Simulation summary

According to r²SCAN, AuInGeSe$_2$S$_2$ [No. 81] (2/2 SL) has an effective mass of electrons of 0.14 m0. At the HSE level, Rb2ZrI6 [Fm-3m] shows a heat of formation of -1.44 eV atom⁻¹. At the PET-OMAD-S+D3(BJ) (machine-learned potential) level, K$_2$TaNbO$_6$ [No. 160] (1/1 SL) (remark: doubtful) shows an average volume per atom of 12.5 Å³ per atom. According to r²SCAN, HfZrIr$_3$Ni$_3$ [No. 25] (1/1 SL) has a crystallographic density D$_x$ of 14.93 g/cc, a mean NN distance of 2.693 Å, a unit cell dimension a of 3.860 Å, a b lattice parameter of 3.879 Å, a cell length c of 7.593 Å and an average distance from Hf to its 12 nearest neighbors of 2.711 Å.